Simulation summary

crystal  symmetry  system  functional  remark  result
orthorhombic Cs<sub>5</sub>Nb<sub>2</sub>S<sub>4</sub>Br<sub>9</sub>  Immm  neutral Va<sub>Br</sub> center (site 3 of 3), 40-atom cell  r²SCAN  -  total spin magnetic moment of the cell 1 μ_B; maximum local spin moment 0.725 μ_B
monoclinic BaAgCuSeS  C2/m  -  r²SCAN  -  volume per atom 23.3 Å^3/atom
orthorhombic TiTaCo<sub>4</sub>Pt<sub>2</sub>  Pmm2  neutral Va<sub>Co</sub> center (site 1 of 4), 32-atom cell, from the pure elements  MACE-MPA-0 (machine-learned potential)  -  defect formation enthalpy ΔH<sub>f</sub> 1.85 eV
tetragonal AgCuZnGeTe<sub>4</sub>  I-4  Cd<sub>Zn</sub> center, 1 in 5  HSE12  -  electronic density of states near the Fermi level (within about 0.4 eV) 0.016 states/eV per atom
hexagonal Y<sub>4</sub>SnC<sub>2</sub>Bi  P-6m2  neutral Va<sub>Y</sub> center (site 2 of 2), 32-atom cell  PBEsol  doubtful  electronic density of states near the Fermi level (within about 0.4 eV) 0.465 states/eV per atom
tetragonal Mn<sub>2</sub>Fe<sub>2</sub>PdNi<sub>3</sub>  P4/mmm  -  PBEsol  -  volume per atom 11.9 Å^3/atom
trigonal Hf<sub>2</sub>CN<sub>4</sub>  P-3m1  (10-11) surface plane, 8.5 Å film  rMS-RPBEl  -  calculated bandgap energy 3.03 eV
monoclinic Ag<sub>2</sub>ZnSiS<sub>4</sub>  Pc  Sb<sub>S</sub> center (site 2 of 4), 1 in 16  PBEsol  -  total spin magnetic moment of the cell 1 μ_B; maximum local spin moment 0.206 μ_B